DFT results

orthorhombic BaTiO₃, Ti-site Cd (CdTi), 1 of 8 replaced / PBEsol (remark: doubtful: the moment doesn't fit the electron count, so bands are partly filled on this k-mesh) / total spin magnetic moment of the cell 0.513 Bohr magnetons / largest atomic spin magnetic moment 0.036 Bohr magnetons
Ge₈S₃SeTe₄ [P1, #1], neutral vacancy on the Te sublattice (VTe) (site 3 of 4), 32-atom host supercell, chemical potentials taken from the elemental phases / r2SCAN (remark: doubtful: it includes the strain energy of another functional's geometry) / formation energy 1.50 eV
CoVS3 [P21/m], (100) surface, 11.6 Å film / HSE06 / average DOS within approximately ±0.2 eV of the Fermi level 0.276 states/eV per atom
Fe₄ZnGa (100) surface [C2/m, #12], 14.0-Å-thick slab / PBEsol / total magnetic moment per atom 1.54 μB/atom
Lu₂FeS₄ [Fd3̄m, #227] / r2SCAN / spin polarization near the Fermi level -99.57 % / largest atomic spin magnetic moment 3.485 Bohr magnetons
Ta8W [I4/mmm], neutral Ta vacancy (8-fold site), 27-atom cell / r2SCAN+D3(BJ)-ATM / average DOS within approximately ±0.4 eV of the Fermi level 1.126 states/eV per atom
Ca₂Ir₃O₈ [R3̄m, #166], neutral Ca self-interstitial (Caᵢ), 26-atom supercell / r2SCAN / largest displacement magnitude among host-lattice atoms 0.393 angstrom
NbV₃Te₈ [R3̄m, #166], 2D sheet, layer count 2 / LDA (remark: doubtful: the cells may differ in a second way, such as a distortion that only some of them made, so their differences needn't come from the stated change) / workfunction 5.03 eV